Computed values

1. (112̄0) rhombohedral Cu₅AgNi surface (space group R3m), 3.9 Å film: DFT (PBEsol) (remark: doubtful) electronic DOS in a window of about ±0.2 eV centered on the Fermi energy 0.507 states/eV per atom, spin polarisation in the vicinity of the Fermi level -35.25 %
2. (101̄0) trigonal PdF₃ surface (space group P321), 10.9 Å film: r²SCAN+SOC electronic DOS in a window of about ±0.2 eV centered on the Fermi energy 0.475 states/eV per atom
3. TcSr₂O₄, film with its surfaces parallel to the (001) planes, about 13 Å thick: DFT (PBEsol) electronic DOS in a window of about ±0.2 eV centered on the Fermi energy 0.334 states/eV per atom
4. (0001) rhombohedral GaRh₂Sc₄ surface (space group R3̄m), 21.8 Å film: HISS electronic DOS in a window of about ±0.2 eV centered on the Fermi energy 0.347 states/eV per atom
5. (101̄0) hexagonal CuY₂Mg₃ surface (space group P6₃/mmc), 15.2 Å film: DFT (PBEsol) electronic DOS in a window of about ±0.2 eV centered on the Fermi energy 1.037 states/eV per atom
6. Ta6Co7 (space group R-3m), (10-11) surface, 12.3 Å film: DFT (r2SCAN) electronic DOS in a window of about ±0.2 eV centered on the Fermi energy 1.135 states/eV per atom
7. (112̄0) hexagonal Ga₂Au₂HfLa surface (space group P6̄m2), 6.7 Å film: r²SCAN+SOC electronic DOS in a window of about ±0.2 eV centered on the Fermi energy 0.698 states/eV per atom
8. MoW₂Nb, film with its surfaces parallel to the (010) planes, about 9 Å thick (on the ordered crystal's own axes), with Co for the outermost Mo: rev-vdW-DF2 (remark: doubtful) electronic DOS in a window of about ±0.2 eV centered on the Fermi energy 1.039 states/eV per atom
9. TiF (space group R-3m), sheet, 1 layer: MS-PBEl electronic DOS in a window of about ±0.2 eV centered on the Fermi energy 0.325 states/eV per atom
10. (001) tetragonal Nb₂Ti₃ surface (space group I4/mmm), 7.3 Å film: hybrid DFT (HSE06) electronic DOS in a window of about ±0.2 eV centered on the Fermi energy 1.503 states/eV per atom
11. (001) orthorhombic ScSi surface (space group Pnma), 7.9 Å film: DFT (r2SCAN) electronic DOS in a window of about ±0.2 eV centered on the Fermi energy 0.778 states/eV per atom
12. Cr2GaN (space group R3m): DFT (r2SCAN) electronic DOS in a window of about ±0.2 eV centered on the Fermi energy 0.490 states/eV per atom, average Fermi velocity 2.815 10⁵ m/s, spin polarisation in the vicinity of the Fermi level 14.68 %
13. rhombohedral CuNiIrBa (space group R3m): optB86b-vdW electronic DOS in a window of about ±0.2 eV centered on the Fermi energy 0.676 states/eV per atom, average Fermi velocity 2.495 10⁵ m/s
14. hexagonal ZnSrSi (space group P6₃/mmc): r²SCAN+D3(BJ) electronic DOS in a window of about ±0.2 eV centered on the Fermi energy 0.172 states/eV per atom
15. (112̄0) rhombohedral SnInAu₂ surface (space group R3m), 7.9 Å film: DFT-LDA electronic DOS in a window of about ±0.2 eV centered on the Fermi energy 0.394 states/eV per atom
16. (010) orthorhombic RuMo₂V₃ surface (space group Cmmm), 6.4 Å film: DFT (PBEsol) electronic DOS in a window of about ±0.2 eV centered on the Fermi energy 1.071 states/eV per atom